Calculated properties

Formula	Space group	Case	Functional	Remark	Result
alpha-Cs2CdI4	P21/m	In substituting for Cd, 1 in 4	r2SCAN+D3(BJ)-ATM	-	net μ$_{spin}$ per cell 1 Bohr magnetons; largest local magnetic moment (spin contribution) 0.286 Bohr magnetons
triclinic SrV$_{2}$P$_{4}$O$_{14}$	P$\bar{1}$, No. 2	Cl substituting for O (Cl$_{O}$) (site 5 of 7), 1 in 28	PBEsol	doubtful: two programs disagree under PBEsol	net μ$_{spin}$ per cell 9 Bohr magnetons
triclinic Cs$_{6}$Na$_{3}$Ir$_{3}$O$_{2}$Cl$_{16}$	P$\bar{1}$, No. 2	far pair	r2SCAN+D3(BJ)	-	net μ$_{spin}$ per cell 2 Bohr magnetons; largest local magnetic moment (spin contribution) 0.489 Bohr magnetons; pair interaction energy (negative = attractive) -0.062 eV
trigonal InAl$_{5}$Sb$_{6}$	P3m1, No. 156	neutral vacancy on the Al sublattice (VAl) (site 1 of 5), 48-atom cell	AM05	doubtful	net μ$_{spin}$ per cell 0.915 Bohr magnetons
rhombohedral LiLa$_{2}$FeO$_{6}$	R$\bar{3}$, No. 148	Ag substituting for Li (AgLi), 1 in 4	PBEsol	not the ground state	net μ$_{spin}$ per cell 12 Bohr magnetons; largest local magnetic moment (spin contribution) 2.197 Bohr magnetons
triclinic Sc$_{2}$BiSbTe$_{6}$	P1, No. 1	As substituting for Te (AsTe) (site 4 of 6), 1 in 18	LDA	doubtful: the moment doesn't fit the electron count, so bands are partly filled on this k-mesh	net μ$_{spin}$ per cell 0.556 Bohr magnetons; largest local magnetic moment (spin contribution) 0.111 Bohr magnetons
Bi2Ge3O9	P63/m	Si substituting for Bi, 1 in 4	MVS	-	net μ$_{spin}$ per cell 1 Bohr magnetons; largest local magnetic moment (spin contribution) 0.335 Bohr magnetons
CsSiP2O7F	P21	Ge substituting for P (site 2 of 2), 1 in 8	LDA	-	net μ$_{spin}$ per cell 0.985 Bohr magnetons; largest local magnetic moment (spin contribution) 0.594 Bohr magnetons